Computed values

PBEsol gives Pd1 Ti1 Zr1 in Cmcm a density of states within about 0.4 eV of the Fermi level of 0.773 states/eV per atom, a shear modulus (Hill average) of 50.45 GPa, a Young's modulus (Hill average) of 135.3 GPa, a highest zone-centre vibration of the computed cell of 269.2 cm⁻¹, an energy of mixing from Zr2Pd and Ti2Pd in the I4/mmm structure of 38.31 meV/atom and a Poisson's ratio (Hill average) of 0.341. r2SCAN predicts that Al5 As2 P2 Sb1 in R3m (at 6 GPa) has a change in volume of -6.675 %. HSE06 gives Cr3Si-type Nb₃Si (+1% uniaxial strain along [110], other dimensions held) (remark: doubtful: the cells may differ in a second way, such as a distortion that only some of them made, so their differences needn't come from the stated change) a density of states within about 0.2 eV of the Fermi level of 0.903 states/eV per atom, an energy relative to the unstrained cell of -2.576 meV/atom and a uniaxial stress, positive in tension of 2.245 GPa. PBEsol+DMFT gives MoGaOBr4 in C2 (on the lattice of MoGaOCl4) a largest lasting moment of a d shell in the paramagnet of 0.870 μB and a largest instantaneous moment of a d shell of 1.752 μB. LDA predicts that Ba2 Zn3 in Immm (remark: doubtful: it relaxed to a cell whose proportions differ from the given one's by over 8%) has a density of states within about 0.2 eV of the Fermi level of 0.555 states/eV per atom. PET-MAD-S 1.6 (machine-learned potential) gives As8 Mg3 Si4 Zn1 in P1 a volume of 23.1 Å³/atom. PBEsol gives As1 Cu1 Na2 in Cmcm (+1% uniaxial strain along [001]) a lowest optical phonon at the zone centre (negative if imaginary) of 90.55 cm⁻¹. optB88-vdW predicts that Cu1 Hf1 Sc2 in P4/mmm has a volume of 19.8 Å³/atom.